Calculations on the reaction of adsorbed MoNCl2 with adsorbed H to produce adsorbed MoNCl and HCl on the Mo/N-terminated (001) surface of β-Mo2N with r²SCAN+rVV10//rev-vdW-DF2 (remark: the same calculation in rev-vdW-DF2 missed its lab check; probably too high; no saddle, and the path may rise further) yield a proposed-path barrier height with the reactants adsorbed far apart as the zero of energy of 2.54 eV.
Calculations on the reaction Me-amd* + H2O* → HMe-amd* + OH* on Ru(10-15) (HMe-amd: N,N'-dimethylacetamidine, Me-amd: N,N'-dimethylacetamidinate) with r²SCAN+rVV10//rev-vdW-DF2 (remark: the same calculation in rev-vdW-DF2 missed its lab check; no saddle, as the path falls straight to the products) yield a proposed-path barrier height with the reactants adsorbed far apart as the zero of energy of 0.43 eV.